Computed values

| Crystal | Space group | System | Theory | Result |
|---|---|---|---|---|
| GaIn3As4 | P-3m1 | - | DFT (PBEsol) | DOS within ~0.2 eV of E_F 0.413 states/eV per atom |
| MgNi2Sb | Fm-3m | - | DFT (PBEsol) | DOS within ~0.2 eV of E_F 0.416 states/eV per atom; average Fermi velocity 6.330 10⁵ m/s |
| BaCuZn2 | R3m | - | OFR2 | DOS within ~0.2 eV of E_F 0.583 states/eV per atom; average Fermi velocity 5.224 10⁵ m/s |
| Sc3HfSb2C2 | No. 156 | - | DFT (LDA) | DOS within ~0.2 eV of E_F 0.450 states/eV per atom |
| CaMgAgAuCd | No. 20 | - | r2SCAN+SOC | DOS within ~0.2 eV of E_F 0.456 states/eV per atom |
| Pt3Al | Pm-3m | -1.5% uniaxial strain along [111] | hybrid DFT (HSE06) | DOS within ~0.2 eV of E_F 0.543 states/eV per atom; average Fermi velocity 4.618 10⁵ m/s; energy difference ΔE with respect to the unstrained lattice 2.890 meV/atom; uniaxial stress (+ tensile, − compressive) -4.531 GPa |
| VSTe | No. 156 | - | N12 | DOS within ~0.2 eV of E_F 0.977 states/eV per atom; spin polarization around the Fermi energy 32.97 %; maximum site-projected spin moment 0.968 μ_B |
| Hf5Si | R32 | on the lattice of Ti5Si | DFT (r2SCAN) | DOS within ~0.2 eV of E_F 0.627 states/eV per atom |
| ZrTe4 | No. 124 | - | DFT (PBEsol) | DOS within ~0.2 eV of E_F 0.312 states/eV per atom; Hill shear modulus 24.15 GPa; polycrystalline Young's modulus (Hill) 57.48 GPa; C11 80.28 GPa; C12 15.69 GPa; C13 11.73 GPa |
| Sr2Rh3Zn | No. 166 | in the unit cell of La2Rh3Zn | AM05+SOC | DOS within ~0.2 eV of E_F 0.778 states/eV per atom |
| Ta4FeCo | No. 97 | shear strain of +3% between the [110] and [001] directions | DFT (r2SCAN) | DOS within ~0.2 eV of E_F 0.938 states/eV per atom; energy difference ΔE with respect to the unstrained lattice 2.843 meV/atom; shear stress component 2.002 GPa |
| RhPtZnSn | No. 47 | - | BLYP | DOS within ~0.2 eV of E_F 0.387 states/eV per atom |